ωB97M-V/SMD//B3LYP-D4 with 12 explicit outer waters predicts that [Si(C₂O₄)₂(H₂O)₂] in water (octahedral, singlet, ligand bound by 4 carboxyl O; ligand, in any protonation state: oxalate) has a Σq_IAO(outer H2O) of 0.44 e. ωB97M-V/SMD//B3LYP-D4 with 12 explicit outer waters gives [Ce(C₃H₂O₄)(H₂O)₈]+ in water (tricapped trigonal prismatic, doublet, ligand bound by 1 carboxyl O; ligand, in any protonation state: malonate) a Σq_IAO(outer H2O) of 0.10 e. ωB97M-V/SMD//B3LYP-D4 with 12 explicit outer waters gives [HfF₃(OH)₂(H₂O)]⁻ in aqueous solution (octahedral, singlet) a Σq_IAO(outer H2O) of -0.23 e. ωB97M-V/SMD//B3LYP-D4 with 12 explicit outer waters gives aqueous [HfCl3(OH)2(H2O)]⁻ (octahedral, singlet) a Σq_IAO(outer H2O) of -0.10 e. ωB97M-V/SMD//B3LYP-D4 with 12 explicit outer waters gives the aqueous species Sn(HPO₄)(OH)₄(H₂O)²⁻ (octahedral, singlet, ligand bound by 1 phosphoryl O, protonated at phosphoryl O; ligand, in any protonation state: phosphate) a Σq_IAO(outer H2O) of -0.55 e. ωB97M-V/SMD//B3LYP-D4 with 12 explicit outer waters gives [Hf(H₃SiO₄)(OH)(H₂O)₅]²⁺ in aqueous solution (pentagonal bipyramidal, singlet, ligand bound by 1 O, protonated at O ×3; ligand, in any protonation state: silicate) a Σq_IAO(outer H2O) of 0.77 e. ωB97M-V/SMD//B3LYP-D4 with 12 explicit outer waters gives aqueous [Ca(NH2OH)(H2O)7]²⁺ (square antiprismatic, singlet, ligand bound by 1 O on N, protonated at amine N; ligand, in any protonation state: hydroxylamine) a Σq_IAO(outer H2O) of 0.26 e. ωB97M-V/SMD//B3LYP-D4 with 12 explicit outer waters gives [IrCl₅(H₂O)]⁻ in aqueous solution (octahedral, doublet) a Σq_IAO(outer H2O) of 0.04 e.